Simulation summary

Within GGA-PBEsol, ordered Ge0.75Si0.25O2 (Cmmm, #65) (keeping the Sn3SiO8 lattice) is found to have a mean distance to the nearest neighbour of 1.952 Å and a mean distance from the Ge site to its 6 nearest neighbours of 2.023 Å.
Ni3InN (Pm-3m, #221) was studied in GGA-PBEsol, where its energy of formation equals -0.17 eV per atom.